{"formula": "GaVNb6", "sg": "Pm-3, no. 200", "xc": "r2SCAN", "mean V spin moment together with the spin it induces in its surroundings [μ_B]": 1.16}
{"formula": "SnGa3Sr4", "sg": "Pmm2, no. 25", "xc": "r2SCAN", "remark": "metallic, and in good metals electrons carry most of the heat", "B/G ratio": 1.49, "longitudinal wave speed cL [km/s]": 3.81, "transverse sound velocity [km/s]": 2.27, "Debye velocity [km/s]": 2.51, "ΘD [K]": 235, "minimum phonon thermal conductivity [W/(m·K)]": 0.46}
{"formula": "Ti2Na2Si2O9", "sg": "Pbcn, no. 60", "xc": "r2SCAN", "magnitude of the Ti quadrupole coupling constant [MHz]": 18.8, "position of the highest-frequency peak in the titanium NQR spectrum [MHz]": 3.94, "EFG Vzz (Si) [×10²¹ V/m²]": -3.14, "asymmetry parameter η of the Si EFG tensor": 0.30}
{"formula": "C10H14Cl6Ga2S2", "sg": "C2/c", "xc": "r2SCAN+rVV10", "formation energy per atom [eV atom⁻¹]": -0.41}
{"formula": "C6H14ClNO", "sg": "P21, no. 4", "xc": "r2SCAN+rVV10", "valence-band separation Ev1 − Ev2 [eV]": 0.03}
{"formula": "PdSrP", "sg": "P213, no. 198", "xc": "r2SCAN", "reflectance dip wavelength [nm]": 480, "reflectance at the dip minimum [%]": 33}
{"formula": "Zn2Ag4MgLa", "sg": "R-3m, no. 166", "xc": "r2SCAN", "bulk modulus K [GPa]": 72}
{"formula": "NiVTi", "sg": "P4/nmm, no. 129", "xc": "r2SCAN", "Fermi-level DOS projected onto Ti 3d orbitals (per eV per Ti atom)": 0.74, "Fermi-level DOS projected onto V 3d orbitals (per eV per V atom)": 0.98, "Fermi-level DOS projected onto Ni 3d orbitals (per eV per Ni atom)": 0.36}